Q: What does PBEsol give for B2 rhodium aluminide (Pm-3m) (biaxially strained by +2% in the (111) plane, cell otherwise fixed)?
A: The softest optical mode frequency at q = 0 (negative if unstable) is 253.7 cm^-1.

Q: What does PBEsol give for tetragonal WCu2Ag (P4/mmm)?
A: The compression modulus is 184 GPa.

Task: estimate the PBEsol result for orthorhombic ordered Hg0.5Zn0.5S (Pmc21).
Answer: directional harmonic mean hole mass ⟨1/m_h*⟩⁻¹ 0.213 m_e, polycrystalline shear modulus in the Voigt-Reuss-Hill approximation 23.32 GPa, aggregate Young's modulus Y (VRH) 62.81 GPa, Poisson's ratio (Hill) 0.346 and polycrystalline longitudinal elastic wave velocity v_l 3.996 km s⁻¹

Q: What does GW (G0W0 from HSE06) give for hexagonal CsZnSb (P-6m2)?
A: The computed smallest direct gap is 1.406 eV.

Task: estimate the HSE06 result for tetragonal SrZrPt2 (P4/mmm).
Answer: second-order elastic constant C33 161.0 GPa, second-order elastic constant C44 28.19 GPa, Poisson's ratio (Hill) 0.310, polycrystalline longitudinal elastic wave velocity v_l 3.665 km s⁻¹, transverse wave speed c_T in a polycrystalline solid 1.922 km s⁻¹ and θ_D from elastic constants 229.0 K

Task: estimate the PET-OMat-S (machine-learned potential) result for monoclinic PtAgCu2 (P2/m).
Answer: E_form 0.0 eV/atom

Q: What does HSE03 give for Nb2Fe3Co (R-3m) (remark: doubtful)?
A: The atomic volume is 14 Å3/atom.

Q: What does GFN1-xTB (tight binding) give for orthorhombic ordered In0.25Al0.75P (Amm2) (P = 1.5 GPa)?
A: The atomic volume is 22 Å3/atom.

Task: estimate the SevenNet-0 (machine-learned potential) result for FeIrSi8 (Cmmm).
Answer: atomic volume 15 Å3/atom

Q: What does r2SCAN give for tetragonal Cr7Ir (I4/mmm) (remark: doubtful)?
A: The atomic volume is 13 Å3/atom.

Task: estimate the r2SCAN result for V8N (Fm-3m).
Answer: electronic density of states near the Fermi level (within about 0.2 eV) 1.391 states/eV per atom

Q: What does PBEsol give for orthorhombic NbW2CN2 (Amm2)?
A: The electron-phonon resistivity at 300 K is 26 micro-ohm cm.

Q: What does LDA give for ZnSn2 (C2/m)?
A: The electronic density of states near the Fermi level (within about 0.2 eV) is 0.457 states/eV per atom and the mean Fermi speed is 11.72 10⁵ m/s.

Task: estimate the LDA result for orthorhombic BaPb3Se4 (Cmmm) (remark: doubtful).
Answer: directional harmonic mean hole mass ⟨1/m_h*⟩⁻¹ 0.136 m_e

Task: estimate the r2SCAN result for cubic ordered Mg0.25Zn0.75S (P-43m).
Answer: E_form -1.2 eV/atom

Task: estimate the PET-MAD-S 1.6 (machine-learned potential) result for tetragonal V2Al (I4/mmm) (remark: without LO-TO splitting).
Answer: maximum zone-center phonon frequency (no LO-TO splitting) 341 cm^-1

Task: estimate the HSE06+D3(BJ) result for triclinic In2Si4O11 (P-1).
Answer: computed E_g 4.1 eV

Q: What does r2SCAN give for orthorhombic Ti4CN3 (Amm2)?
A: The E_form is -1.3 eV/atom.

Task: estimate the PET-OMat-S (machine-learned potential) result for Y2Ti2GeSi (P4mm) (remark: without LO-TO splitting).
Answer: maximum zone-center phonon frequency (no LO-TO splitting) 291 cm^-1

Q: What does LDA give for tetragonal RhPt2Zn4 (I4/mmm) (remark: doubtful: it includes the strain energy of another functional's geometry)?
A: The E_form is -0.4 eV/atom.

Task: estimate the r2SCAN result for monoclinic Mg2Sn2Se3Te (Cm) (remark: doubtful).
Answer: static k value 84

Task: estimate the HSE06 result for rhombohedral KYIn2Br6 (R3).
Answer: E_form -1.6 eV/atom

Task: estimate the HSE06 result for monoclinic Nb2RuMo (C2/m).
Answer: atomic volume 16 Å3/atom

Task: estimate the r2SCAN result for hexagonal LaTlSSe (P-6m2).
Answer: directional harmonic mean hole mass ⟨1/m_h*⟩⁻¹ 0.428 m_e

Q: What does LDA give for tetragonal Sc3NiCu2 (P4/mmm) (constrained to the Sc3NiZn2 lattice)?
A: The electronic density of states near the Fermi level (within about 0.2 eV) is 0.794 states/eV per atom.

Task: estimate the r2SCAN result for AgBC4N4 (P-43m) (+2.25% uniaxial strain along [111]).
Answer: softest optical mode frequency at q = 0 (negative if unstable) 37.16 cm^-1, mean high-frequency relative permittivity 2.432, long-wavelength refractive index n_∞ averaged over polarisation directions 1.560 and birefringence (n_e − n_o) 0.019

Task: estimate the HSE06 result for tetragonal Cd3SnS4 (I-42m) (constrained to the Cd3SnSe4 lattice).
Answer: computed smallest direct gap 2.404 eV

Q: What does PBEsol give for tetragonal Cs2PdCuCl6 (I4/mmm)?
A: The E_form is -1.2 eV/atom.

Task: estimate the r2SCAN+D4 result for orthorhombic RbCsGaF5 (Pmmm) (remark: without LO-TO splitting).
Answer: maximum zone-center phonon frequency (no LO-TO splitting) 515 cm^-1

Q: What does PBEsol give for orthorhombic NbWMo4 (Cmm2)?
A: The electron-phonon resistivity at 300 K is 6 micro-ohm cm.

Task: estimate the SOGGA result for orthorhombic HfV2O (Cmmm).
Answer: electronic density of states near the Fermi level (within about 0.2 eV) 1.057 states/eV per atom, mean Fermi speed 2.096 10⁵ m/s, spin polarization near E_F 4.45 % and largest on-site spin moment 0.205 μ_B

Task: estimate the LDA result for tetragonal ordered Ru2Ge0.5Si0.5 (P4/mmm).
Answer: E_form 0.1 eV/atom